Calculated properties

According to LAK on r2SCAN geometries, an O atom (bonded to 3 In, 1 Ga and 1 Zn; 3.89 Å from the defect) at interstitial H (charge +1; as a hydroxyl; nearest metals Zn at 2.2 Å, Ga at 2.4 Å, In at 2.7 Å, Ga at 2.8 Å and In at 2.9 Å) in non-crystalline InGaZnO4 (remark: such values missed their lab check; a learned potential made the glass) has a nuclear quadrupole coupling constant C_Q of ¹⁷O of 0.89 MHz.